First-principles data

| Compound | Symmetry | Case | Theory | Remark | Result |
|---|---|---|---|---|---|
| Sc2Sb2Se3Te3 | Cm | nanosheet, 1L nanosheet | rVV10 | - | hole mass (harmonic mean over directions) 0.210 m_e |
| Cs2GeF2Cl4 | I4/mmm | - | r2SCAN meta-GGA | doubtful | hole mass (harmonic mean over directions) 1.637 m_e |
| InAl2Ga2Sb5 | Imm2 | - | r2SCAN meta-GGA | - | hole mass (harmonic mean over directions) 0.120 m_e; median energy of the optical transitions 3.538 eV; energy of mixing from InAl4Sb5 and InGa4Sb5 in the Imm2 structure 3.201 meV/atom |
| CrLiBr4 | P2/m | nanosheet, 1L nanosheet | rVV10 | - | hole mass (harmonic mean over directions) 0.958 m_e; largest spin moment on one atom 2.871 μB |
| AlGaSeS | P3m1 | - | PBEsol+D3 | - | hole mass (harmonic mean over directions) 0.534 m_e |
| Cu3AgGa4O8 | R-3m | - | r2SCAN meta-GGA | - | hole mass (harmonic mean over directions) 0.972 m_e |
| ordered K0.25Na1.75O | P3m1 | - | optB86b-vdW | doubtful | hole mass (harmonic mean over directions) 1.185 m_e |
| Ge6SnSe8 | R-3 | - | DFT-LDA | - | hole mass (harmonic mean over directions) 0.851 m_e |